Computed values

At the HSE06 level, Sc on Si's site in diamond cubic Si (space group Fd-3m) (charge +1, Sc relaxed off the site) (remark: rough, as its electronic state depends on the k-points; rough, as it relaxed to another structure than r2SCAN's; that move may be an artifact of one k-point; rough, as its distortion may be an artifact of one k-point) shows an interatomic distance between Sc and the 4th nearest of the silicon atoms neighboring it or its starting position of 2.74 Å and a stretching constant k(Sc–Si) for the 4th nearest Si among atoms neighboring Sc or its starting site of 4.8 eV/Å².

At the r2SCAN level, a Sc-on-C substitution in zinc-blende CSi (charge state +3, Sc relaxed off-center, resembling an interstitial–vacancy pair) shows a d(Sc–Si) for the 2 closest Si neighboring Sc or its starting site of 2.30 Å, a d(Sc–C) for the 4 closest C neighboring Sc or its starting site of 2.48 Å and a distance r(Sc–Si) to the 3rd–4th nearest Si (counting atoms neighbouring Sc or its initial position) of 2.76 Å.